First-principles data

crystal  symmetry  system  functional  remark  ionisation energy [eV]
rhombohedral Ba₂AuN  R3m, rhombohedral  (112̄0) slab, 7.9 Å film  PBEsol  -  2.62
ZnReF6  R-3  (11-20) surface, 10.3 Å film  HISS  -  8.14
Hf₃S₃Se₂Te  -  2D form  HSEsol  -  5.52
monoclinic ordered InGaS₂.₅Se₀.₅  C2, monoclinic  (100) slab, 18.6 Å film  sX-LDA  doubtful: the cells may differ in a second way, such as a distortion that only some of them made, so their differences needn't come from the stated change  6.73
trigonal indium(I) sulfide  P31m, trigonal  (101̄0) slab, 5.7 Å film  HSE06  -  4.06
orthorhombic scandium oxybromide  Pmmn, orthorhombic  2D form, 3 layers  r²SCAN+D3(BJ)  -  7.61
orthorhombic strontium peroxide  Immm, orthorhombic  (010) slab, 10.9 Å film  HSE06  -  4.67
rhombohedral HgIn₄P₄S  R3m, rhombohedral  (112̄0) slab, 6.2 Å film  HLE17  -  6.55
scandium oxyiodide  -  2D form  HISS  -  6.71
FrZnBi  P-6m2  (11-20) surface, 4.7 Å film  r2SCAN  -  3.22
monoclinic Cd₆S₅Te  C2, monoclinic  (100) slab, 18.9 Å film  HSE06@PBE  -  6.24
trigonal AlPSiS  P3m1, trigonal  2D form, 3 layers  r²SCAN+D3(BJ)  doubtful  6.41
rhombohedral LaAgSeTe  R3̄m, rhombohedral  (112̄0) slab, 7.1 Å film  PBEsol  -  4.46
monoclinic Rb₂ZrCl₂I₄  C2/m, monoclinic  (001) slab, 19.2 Å film  sX-LDA  -  6.18
InGa2B2P5  R3m  (11-20) surface, 3.6 Å film  r2SCAN  -  5.75
PtPd3Se8  C2/m  sheet, 1 layer  r²SCAN+D3(BJ)  -  5.74
CaAgSb  Pnma  (010) surface, 4.6 Å film  r2SCAN  -  4.01
InGaS2  P21/m  (010) surface, 11.0 Å film  r²SCAN+rVV10  -  5.04
monoclinic Ba₂MgAl₂As₄  C2/m, monoclinic  (010) slab, 8.1 Å film  HSE06  -  3.66
Mg2HgZnSe4  I-42m  (100) surface, 11.9 Å film  HSEsol  -  6.13
monoclinic SiSTe  P2₁/c, monoclinic  2D form, 2 layers  vdW-DF-cx  -  5.42
Sr2CuCrO3S  P4/nmm  (100) surface, 7.7 Å film  HSE06  -  4.18
cubic Cs₂CrF₆  Fm3̄m, cubic  (110) slab, 9.4 Å film  HSE06  -  8.54
orthorhombic ordered InTe₀.₅S₀.₅  Pmn2₁, orthorhombic  (110) slab, 9.4 Å film  HSE06  -  5.26
trigonal SrSn₂Te₃  P3̄m1, trigonal  (112̄0) slab, 4.5 Å film  PBEsol  -  4.66
orthorhombic Fr₄RbBr₅  Immm, orthorhombic  (100) slab, 5.1 Å film  HSE06  -  6.20
InBSb2  P3m1  (11-20) surface, 8.1 Å film  HSE06  doubtful: this k-mesh is coarse for a metal  4.74
Cs2VOF5  I4mm  (100) surface, 6.2 Å film  HSE06  -  9.01
orthorhombic YMoO₃  Pnma, orthorhombic  (100) slab, 11.8 Å film  HSE06  not the ground state  3.72
cubic TiMnPtAl  F4̄3m, cubic  (110) slab, 8.5 Å film  r2SCAN  -  4.67
triclinic AgBSe₂  P1̄, triclinic  2D form, 2 layers  v2-sregTM  -  5.59
hexagonal CaHgO₂  P6₃/mmc, hexagonal  (112̄0) slab, 8.9 Å film  PBEsol  -  4.67